Computed values

Task: estimate the DFT (r2SCAN) result for MnCo2Se4 (space group C2/m).
Answer: DOS within ~0.2 eV of EF 0.199 states/eV per atom, DOS spin polarization near EF 97.74 % and maximum site-projected spin moment 4.129 Bohr magnetons

Q: What does rVV10 give for Ti2PtSe6 (space group C2/m) (at 6 GPa)?
A: The DOS within ~0.2 eV of EF is 0.269 states/eV per atom.